DFT results

reaction Rh(MeCp)(chd)* → Rh(MeCp)* + chd* on Rh(211) precovered with 7.3 CO per nm², 1.78 nm² cell, chd: 1,3-cyclohexadiene by RPBE//rev-vdW-DF2 (remark: the saddle has no imaginary mode on a rigid slab; the layer rearranges into a higher form than its reference, and a lower one may exist; the saddle is mainly another motion than the bond's breaking) → transition-state energy relative to the gas-phase reactant 3.69 eV
reaction AlH3(N(CH3)3)* → AlH2(N(CH3)3)* + H* on Ir(111) precovered with 3.1 acac per nm², 1.61 nm² cell, acac: acetylacetonate by RPBE//rev-vdW-DF2 (remark: the layer has a lower arrangement that the search missed; the layer rearranges into a higher form than its reference, and a lower one may exist; the search may have missed a lower arrangement of the layer; any barrier to entering the layer is left out) → transition-state energy relative to the gas-phase reactant -0.97 eV
the reaction SiH2Cl2* → SiH2Cl* + Cl* on Si-terminated NbSi2(10-12) precovered with 13.7 Si per nm², 1.53 nm² cell by RPBE//rev-vdW-DF2 (remark: the layer has a lower arrangement that the search missed) → transition-state energy relative to the gas-phase reactant 1.05 eV
the reaction Ru(cymene)(chd)* → Ru(cyclo[CH2CHCHCHCHCH])(cymene)* + H* on Ru(10-15) precovered with 5.9 CO per nm², 1.69 nm² cell, chd: 1,3-cyclohexadiene, cymene: p-cymene by rev-vdW-DF2 (remark: this method missed its lab check on clean surfaces' barriers; the barrier may be too high, as the path starts above the reactants' lowest state; any barrier to entering the layer is left out) → transition-state energy relative to the gas-phase reactant -3.89 eV